Simulation summary

niobium digermanide (NbGe₂) [I4/mmm] | DFT-LDA | ΔE_f -0.37 eV/atom [lab value: NbGe2 (hexagonal, P6222): formation enthalpy = -87.1 kJ/mol (298 K, derived from disproportionation temperature and thermodynamic data)]
Na₂LiInI₄ [I4/mmm] | SCAN | ΔE_f -1.29 eV/atom
triniobium germanide (Nb₃Ge) [Pm3̄m] | vdW-DF-C09 (remark: doubtful: it includes the strain energy of another functional's geometry) | ΔE_f -0.21 eV/atom
W2CuNi [P4/mmm] | WC | ΔE_f 0.23 eV/atom
ScRhAg₂ [I4/mmm] | r2SCAN-L | ΔE_f -0.37 eV/atom
BaZnGa [P6₃/mmc] | DFT (PBEsol) | ΔE_f -0.30 eV/atom
AgCd2AlTe4 [I-42m] | r2SCAN meta-GGA | ΔE_f -0.50 eV/atom
BaYZn4 [Immm] | vdW-DF3-opt2 | ΔE_f -0.27 eV/atom
ordered Ge₀.₂Si₀.₈C [R3m] | r2SCAN meta-GGA | ΔE_f -0.21 eV/atom
Ba₄Li₃AgP₄ [Imm2] | DFT (PBEsol) | ΔE_f -0.91 eV/atom
K₂SnH₆ [Fm3̄m] | RPA@r2SCAN | ΔE_f -0.02 eV/atom
Y₃O₄Br [P4/mmm] | r2SCAN meta-GGA | ΔE_f -3.53 eV/atom